DFT results

monoclinic fergusonite lutetium niobate | r2SCAN meta-GGA | average O nearest-neighbor distance: 1.886 angstrom
AgNCO (P2$_1$/m) | rVV10 | average O nearest-neighbor distance: 1.198 angstrom
LuNbS3O (C2) | r2SCAN meta-GGA | average O nearest-neighbor distance: 1.935 angstrom | average S nearest-neighbor distance: 2.355 angstrom
MgV2S5O (Cm) | r2SCAN meta-GGA | average O nearest-neighbor distance: 1.907 angstrom | average S nearest-neighbor distance: 2.153 angstrom